Simulation summary

gaseous RuOI2, name: diiodooxoruthenium
functional: ωB97M-V//ωB97X-D3(BJ)
remark: a ground state's spin is unsure
multiplicity of the most stable spin state: 1